When Au<sub>2</sub>YBaGe<sub>2</sub> [P-3m1] is calculated with r²SCAN, the optical absorption per unit volume of a small spherical particle in water between 400 and 700 nm is 20 μm²/μm³ and the optical absorption per unit volume of a small spherical particle in water between 700 and 1350 nm is 5.7 μm²/μm³.
We ran r²SCAN + spin-orbit coupling on Be<sub>2</sub>KAsH<sub>2</sub> [Cmcm] and found that its E<sub>g</sub> (r2SCAN+SOC) is 2.75 eV.
When ordered Ba<sub>0.5</sub>Ca<sub>0.5</sub>MgAu<sub>2</sub> [R-3m] is calculated with r²SCAN, the magnitude of the Ca quadrupole coupling constant is 1.55 MHz, the highest Ca NQR frequency is 0.332 MHz, the electric field gradient (EFG) V<sub>zz</sub> at magnesium nuclei is 2.50 ×10²¹ V/m², the η of the EFG at Mg is 0.00, the magnitude of the Mg quadrupole coupling constant is 12.0 MHz and the highest Mg NQR frequency is 3.61 MHz.
When Dy<sub>5</sub>Si<sub>3</sub>B [P6<sub>3</sub>/mcm] is calculated with r²SCAN, the optical absorption per unit volume of a small spherical particle in water between 400 and 700 nm is 17 μm²/μm³ and the optical absorption per unit volume of a small spherical particle in water between 700 and 1350 nm is 7.0 μm²/μm³.